First-principles data

rhombohedral In₂SbBi (R3m), (112̄0) face, 9.5 Å film by GGA-PBE → mean nearest-neighbour distance 2.891 Å, separation of the film's two opposite outermost atomic planes 8.002 Å, shortest interatomic contact 2.863 Å
cubic Cr (Im3̄m), (0 0 1) face, 5.6 Å film by GGA-PBEsol (remark: doubtful) → mean nearest-neighbour distance 2.305 Å, separation of the film's two opposite outermost atomic planes 3.910 Å, shortest interatomic contact 2.305 Å
monoclinic PtPdSi₂ (P2₁/m), (0 1 0) face, 7.1 Å film by LDA → mean nearest-neighbour distance 2.368 Å, separation of the film's two opposite outermost atomic planes 5.286 Å, shortest interatomic contact 2.332 Å
hexagonal Fe₃Sn (P6₃/mmc), (0001) face, 4.3 Å film by GGA-PBEsol → mean nearest-neighbour distance 2.452 Å, separation of the film's two opposite outermost atomic planes 2.949 Å, shortest interatomic contact 2.357 Å
hexagonal HfRe₂ (P6₃/mmc), (101̄0) face, 9.0 Å film by GGA-PBEsol → mean nearest-neighbour distance 2.660 Å, separation of the film's two opposite outermost atomic planes 7.286 Å, shortest interatomic contact 2.483 Å
Pb2SSe (R-3m), (11-20) surface, 8.6 Å film by GGA-PBE → mean nearest-neighbour distance 2.793 Å, separation of the film's two opposite outermost atomic planes 6.494 Å, shortest interatomic contact 2.754 Å
monoclinic Ge₂BiSb₃Te₈ (Pm), 2D slab, 2 layers by rev-vdW-DF2 → mean nearest-neighbour distance 2.980 Å, vertical distance between the top and bottom atoms 25.09 Å, mean layer spacing 13.94 Å
monoclinic TaNbC₂ (C2/m), (1 0 0) face, 17.8 Å film by GGA-PBEsol → mean nearest-neighbour distance 2.174 Å, separation of the film's two opposite outermost atomic planes 15.68 Å, shortest interatomic contact 2.075 Å
trigonal NbNBr (P3m1), 2D slab, 3 layers by PBE+D3(BJ) → mean nearest-neighbour distance 2.277 Å, vertical distance between the top and bottom atoms 13.79 Å, mean layer spacing 5.535 Å
SnSi3C2Ge2 (P3m1), (11-20) surface, 9.1 Å film by GGA-PBE → mean nearest-neighbour distance 2.034 Å, separation of the film's two opposite outermost atomic planes 8.587 Å, shortest interatomic contact 1.797 Å
LaI3 (R-3), sheet, 1 layer by r²SCAN+D3(BJ) → mean nearest-neighbour distance 3.176 Å, vertical distance between the top and bottom atoms 3.635 Å, a-axis lattice constant 7.995 Å
1T-TiSe₂ (P3̄m1), 2D slab, 2 layers by r²SCAN+D3(BJ) → mean nearest-neighbour distance 2.548 Å, vertical distance between the top and bottom atoms 9.132 Å, mean layer spacing 6.080 Å
orthorhombic BiSbSe₂I₂ (Pmc2₁), 2D slab, 1 layer by PBE+D3(BJ) → mean nearest-neighbour distance 2.846 Å, vertical distance between the top and bottom atoms 11.70 Å, a-axis lattice constant 4.182 Å, b-axis lattice constant 8.835 Å
Pt₂Ni₃, (100)-oriented film, about 8 Å thick ({211} on the underlying cubic axes), with Pd for the outermost Pt by GGA-PBE → mean nearest-neighbour distance 2.545 Å, vertical distance between the top and bottom atoms 6.509 Å, separation between a replacement atom and the closest atom in the rest of the thin film 2.568 Å
zinc-blende CdS, (1 1 0) face, 12.4 Å film by GGA-PBEsol → mean nearest-neighbour distance 2.478 Å, separation of the film's two opposite outermost atomic planes 10.63 Å, shortest interatomic contact 2.445 Å
trigonal MgZnO₂ (P3m1), (112̄0) face, 6.5 Å film by GGA-PBEsol → mean nearest-neighbour distance 1.907 Å, separation of the film's two opposite outermost atomic planes 4.926 Å, shortest interatomic contact 1.866 Å
InTe, (110)-oriented film, about 11 Å thick, with Pb for the outermost In by GGA-PBE → mean nearest-neighbour distance 3.076 Å, vertical distance between the top and bottom atoms 8.960 Å, separation between a replacement atom and the closest atom in the rest of the thin film 3.110 Å
rhombohedral InGaAl₂Sb₄ (R3m), (112̄0) face, 6.6 Å film by GGA-PBEsol → mean nearest-neighbour distance 2.680 Å, separation of the film's two opposite outermost atomic planes 5.229 Å, shortest interatomic contact 2.634 Å
MoCoSi (F-43m), (110) surface, 7.8 Å film by GGA-PBEsol → mean nearest-neighbour distance 2.304 Å, separation of the film's two opposite outermost atomic planes 6.059 Å, shortest interatomic contact 2.248 Å
rhombohedral In₂TeSe (R3m), 2D slab, 1 layer by r²SCAN+D3(BJ) → mean nearest-neighbour distance 2.742 Å, vertical distance between the top and bottom atoms 5.434 Å, a-axis lattice constant 4.167 Å
Na2Se3 (Cmc21), (110) surface, 5.8 Å film by GGA-PBEsol → mean nearest-neighbour distance 2.614 Å, separation of the film's two opposite outermost atomic planes 4.690 Å, shortest interatomic contact 2.405 Å
Al2O3 (R-3), (11-20) surface, 7.2 Å film by GGA-PBEsol → mean nearest-neighbour distance 1.808 Å, separation of the film's two opposite outermost atomic planes 6.674 Å, shortest interatomic contact 1.717 Å
InGaPSb (R3m), (11-20) surface, 6.4 Å film by GGA-PBE → mean nearest-neighbour distance 2.537 Å, separation of the film's two opposite outermost atomic planes 5.244 Å, shortest interatomic contact 2.403 Å
orthorhombic K₅Cl₃Br₂ (Immm), (1 0 0) face, 4.5 Å film by GGA-PBEsol → mean nearest-neighbour distance 2.978 Å, separation of the film's two opposite outermost atomic planes 2.497 Å, shortest interatomic contact 2.935 Å
tetragonal GaPO₄ (I4̄), (1 0 0) face, 9.9 Å film by GGA-PBEsol → mean nearest-neighbour distance 1.588 Å, separation of the film's two opposite outermost atomic planes 9.188 Å, shortest interatomic contact 1.461 Å
Al6P2As3Sb (Cm), (010) surface, 18.2 Å film by r²SCAN → mean nearest-neighbour distance 2.407 Å, separation of the film's two opposite outermost atomic planes 16.69 Å, shortest interatomic contact 2.294 Å
trigonal Si₅C (P3m1), (112̄0) face, 5.4 Å film by GGA-PBE → mean nearest-neighbour distance 2.115 Å, separation of the film's two opposite outermost atomic planes 4.603 Å, shortest interatomic contact 1.625 Å
hexagonal AuScO₂ (P6₃/mmc), (101̄0) face, 8.4 Å film by GGA-PBEsol → mean nearest-neighbour distance 2.028 Å, separation of the film's two opposite outermost atomic planes 7.298 Å, shortest interatomic contact 1.998 Å
tetragonal Hf₂CN (P4/mmm), (1 1 0) face, 4.5 Å film by GGA-PBEsol → mean nearest-neighbour distance 2.208 Å, separation of the film's two opposite outermost atomic planes 2.374 Å, shortest interatomic contact 2.170 Å
Pd, (001)-oriented film, about 10 Å thick, with Cu for the outermost Pd by GGA-PBE → mean nearest-neighbour distance 2.635 Å, vertical distance between the top and bottom atoms 7.400 Å, separation between a replacement atom and the closest atom in the rest of the thin film 2.598 Å
Cu3Au-type Pt₃Zn, (1 1 1) face, 6.7 Å film by GGA-PBEsol → mean nearest-neighbour distance 2.707 Å, separation of the film's two opposite outermost atomic planes 4.590 Å, shortest interatomic contact 2.696 Å
ThCr2Si2-type LaIr₂Si₂, (1 0 0) face, 8.3 Å film by GGA-PBE → mean nearest-neighbour distance 2.512 Å, separation of the film's two opposite outermost atomic planes 6.843 Å, shortest interatomic contact 2.315 Å